Computed values

[HISS] H interstitial in amorphous In-Hf-O (In:Hf = 5:1), simulation cell of 155 atoms, sample ID 1 (remark: a learned potential made the glass; the activation energy is too high, to judge by measurements on In-Ga-Zn oxides): migration energy for long-range transport measured from the global-minimum site, charge state +1 = 1.55 eV
[hybrid DFT (HSE06)] interstitial H in amorphous In-Sn oxide (In:Sn = 9:1), 153-atom sample no. 1 (remark: a learned potential made the glass; the activation energy is too high, to judge by measurements on In-Ga-Zn oxides): migration energy for long-range transport measured from the global-minimum site, charge state +1 = 1.44 eV
[HSE06 (relaxed in HSE06)] H_i in a-InGaSnZnO (In:Ga:Sn:Zn = 2:1:1:2), simulation cell of 145 atoms, sample ID 1 (remark: a learned potential made the glass; the activation energy is too high, to judge by measurements on In-Ga-Zn oxides): migration energy for long-range transport measured from the global-minimum site, charge state +1 = 1.49 eV
[DD-PBE0] H at an interstitial site in a-SnO2, simulation cell of 156 atoms, sample ID 5 (remark: a learned potential made the glass; the activation energy is too high, to judge by measurements on In-Ga-Zn oxides): migration energy for long-range transport measured from the global-minimum site, charge state +1 = 1.13 eV